DFT results

## W3Mo2N5 (space group P-6m2), neutral O interstitial, 40-atom cell, from the pure elements
DFT-PBEsol results
formation energy: 0.7 eV

## Al12NbTa2Ti (space group No. 47), neutral Ta-on-Al antisite (Ta_Al) (site 6 of 6), 32-atom supercell, elemental reference states
MACE-MPA-0 (machine-learned potential) results
formation energy: 1.4 eV

## Al4SbPAs2 (space group No. 6), neutral Al vacancy (V_Al) (next to 3 As and 1 Sb), 32-atom supercell, elemental reference states
DFT-PBEsol results
formation energy: 2.8 eV

## SrSe2 (space group No. 140), neutral Sr vacancy (V_Sr), in the selenium-rich limit, using a cell of 24 atoms
SevenNet-l3i5 (machine-learned potential) results
formation energy: 0.4 eV

## GaAlP2 (space group No. 115), neutral P-on-Ga antisite (P_Ga), 32-atom supercell, elemental reference states
DFT (r2SCAN) results
remark: doubtful: it includes the strain energy of another functional's geometry
formation energy: 3.0 eV

## NiCo3Si8 (space group No. 221), neutral Ni-on-Si antisite (Ni_Si), 24-atom supercell, elemental reference states
MACE-MPA-0 (machine-learned potential) results
formation energy: 0.6 eV

## Cd2SbPS6, neutral Cd vacancy (V_Cd) in a sheet, 30-atom supercell, elemental reference states
DFT-PBE results
remark: doubtful: it includes the strain energy of another functional's geometry
formation energy: 3.0 eV

## ZnPd2La (space group No. 194), neutral Zn vacancy (V_Zn), 32-atom supercell, elemental reference states
DFT-PBEsol results
formation energy: 1.9 eV